Crystal & System & Theory & Remark & Result \\
\hline
transition structure for forming InCl$_{2}$ and GeH$_{3}$Cl from InCl$_{3}$ and GeH$_{3}$ by gas-phase abstraction & doublet path & ωB97X-D3(BJ) & - & length of the breaking In–Cl bond 2.53 Å; In-Cl Mayer bond order (breaking bond) 0.51; incipient Ge–Cl bond distance 2.46 Å; Ge–Cl Mayer bond order (forming bond) 0.56 \\
gas-phase dissociative electron attachment e⁻ + CoCp(CO)(py) → CoCp(CO)⁻ + pyridine & py: pyridine & r²SCAN-D4//ωB97X-D3(BJ) & not checked against measurements; a ground state's spin is unsure & thermodynamic energy threshold E$_{thr}$ at 0 K -0.40 eV \\